Computed values

| Compound | Case | Method | Remark | Result |
|---|---|---|---|---|
| adsorbate-free Ru(0001) | Si atom (in SiH; bonded to H, and to 3 Ru of the surface; one of 2 alike) of reacted Si2H6 (split into H2Si2 (on Ru) and 4 × H (on Ru)), adsorption density 0.99 nm⁻² | r2SCAN+rVV10 | other products may be lower | d(Si–H) 1.49 angstrom; shortest Si–Ru bond length to the surface 2.33 angstrom; distance from Si to the farthest surface Ru atom bonded to it 2.36 angstrom; vertical distance above the highest heavy atom of the adsorbate-free surface 1.8 angstrom |
| amorphous indium gallium zinc oxide with an atomic ratio of In:Ga:Zn = 4:2:3 | O atom (bonded to 3 In and 1 Zn; 3.05 Å from the defect) at interstitial H (charge +1; as a hydroxyl; nearest metals Zn at 2.3 Å, In at 2.6 Å, In at 2.6 Å, Zn at 2.6 Å and In at 3.0 Å) | LAK on r2SCAN geometries | such values missed their lab check; a learned potential made the glass; the structure isn't a minimum in HSE06; includes a lasting rearrangement of the glass | NQCC C_Q for ¹⁷O 3.35 MHz |
| a-In₂O₃ | O atom (of a hydroxyl; neighbours In at 2.18 Å (which has 5 O), In at 2.20 Å (6 O), In at 2.25 Å (5 O); H at 0.972 Å; 0.97 Å from the defect) at interstitial H (charge +1; as a hydroxyl; nearest metals In at 2.6 Å, In at 2.6 Å, In at 2.7 Å, In at 3.1 Å and In at 3.3 Å), smeared by 1 eV, energy axis anchored to the peak position measured for ZnO | r2SCAN with a full core hole | not checked against measurements; a learned potential made the glass | O K-edge absorption cross section at the 1st of 3 peaks 1.53 Mb; O K-edge XAS peak cross-section (peak 2 of 3) 0.97 Mb; maximum cross-section of the 3rd of 3 peaks in the O K-edge absorption spectrum 0.37 Mb |
| CH₃CHCH₂ on the (111) surface of rhodium | - | optB88-vdW//rev-vdW-DF2 | the same calculation in rev-vdW-DF2 missed its lab check on binding energies | ΔG of adsorption at 200 °C and a pressure of 10 Pa, harmonic adsorbate model 0.00 eV; ΔG of adsorption at 300 °C and a pressure of 10 Pa, harmonic adsorbate model 0.26 eV; ΔG of adsorption at 400 °C and a pressure of 10 Pa, harmonic adsorbate model 0.51 eV |